{"formula": "NaLiO", "sg": "P63/mmc", "xc": "HSE", "calculated minimum direct band gap [eV]": 4.83}
{"formula": "NbNa3Se4", "sg": "No. 5", "xc": "r²SCAN+rVV10", "calculated minimum direct band gap [eV]": 1.74}
{"formula": "Pb4SCl6", "sg": "Imm2", "xc": "HSE", "calculated minimum direct band gap [eV]": 3.16, "observed": "optical gap = 2.5 eV (Pb4SeBr6 type, reflection spectra)"}
{"formula": "K2TiH6", "sg": "P-62m", "xc": "HSE", "calculated minimum direct band gap [eV]": 4.34}
{"formula": "NaTl2VO4", "sg": "Imm2", "xc": "HSE", "calculated minimum direct band gap [eV]": 3.83}
{"formula": "Ga2LiSbO6", "sg": "No. 146", "xc": "HSE", "calculated minimum direct band gap [eV]": 4.43}
{"formula": "K2Ga2O7B2", "sg": "No. 150", "xc": "HSE", "calculated minimum direct band gap [eV]": 5.76}
{"formula": "AgPb3BiTe5", "sg": "R3m", "xc": "HSE", "calculated minimum direct band gap [eV]": 0.84}